pristine Cu(111), reaction [C4H9S]* + Hf(OiPr)4 → OiPr* + [C4H9S]Hf(OiPr)3* (Hf(OiPr)4 = tetraisopropoxohafnium) at a full inhibitor layer of butanethiol (bound by BuSH → C4H9S* + ½ H2; 6.1 per nm²), surface cell area 1.48 nm² by r2SCAN+rVV10 (remark: a surface atom is drawn up, over an unknown barrier; an inhibitor lifts off the surface, over an unknown barrier; an unconfirmed saddle) -> reacting Hf–S bond distance at the saddle point 2.64 Å, reacting Hf–O bond distance at the saddle point 3.01 Å, reacting O–Cu bond distance at the saddle point 1.80 Å
amorphous HfO2 with 6.7 OH per nm², reaction [C4H9S]* + Hf(MeCp)2Me(OMe) → Me* + [C4H9S]Hf(MeCp)2(OMe) (Hf(MeCp)2Me(OMe) = methoxo(methyl)bis(methylcyclopentadienyl)hafnium) at a full inhibitor layer of butanethiol (bound by BuSH + OH* → C4H9S* + H2O; 3.3 per nm²), 1.19 nm² cell by r2SCAN+rVV10 (remark: one patch of a glass that a learned potential made) -> shorter reacting Hf–S bond distance at the saddle point 2.74 Å, longer reacting Hf–S bond distance at the saddle point 3.12 Å, shorter reacting C–Hf bond distance at the saddle point 2.48 Å, longer reacting C–Hf bond distance at the saddle point 2.65 Å
pristine W(110), reaction [C2H5S]* + HfCl4 → Cl* + [C2H5S]HfCl3* at a full inhibitor layer of ethanethiol (bound by EtSH → C2H5S* + ½ H2; 6.1 per nm²), less one molecule per cell,, surface cell area 1.48 nm² by r2SCAN+rVV10 -> reacting Hf–S bond distance at the saddle point 3.82 Å, reacting Hf–Cl bond distance at the saddle point 2.96 Å, reacting Cl–W bond distance at the saddle point 3.91 Å
bare Mo(110), reaction [C4H9S]* + HfCl4 → Cl* + [C4H9S]HfCl3* at a full inhibitor layer of butanethiol (bound by BuSH → C4H9S* + ½ H2; 5.9 per nm²), less one molecule per cell,, 1.54 nm² cell by r2SCAN+rVV10 -> reacting Hf–S bond distance at the saddle point 2.47 Å, reacting Hf–Cl bond distance at the saddle point 3.46 Å, reacting Cl–Mo bond distance at the saddle point 2.70 Å
unpassivated (010)-oriented NiSi (Pnma axes, with b the smallest lattice constant), reaction [C4H9S]* + HfCl4 → Cl* + [C4H9S]HfCl3* at a full inhibitor layer of butanethiol (bound by BuSH → C4H9S* + H*; 4.4 per nm²), surface cell area 1.13 nm² by r2SCAN+rVV10 (remark: the slab has a lower form) -> reacting Hf–S bond distance at the saddle point 2.93 Å, reacting Hf–Cl bond distance at the saddle point 2.33 Å, reacting Cl–Ni bond distance at the saddle point 5.60 Å, reacting S–Ni bond distance at the saddle point 2.99 Å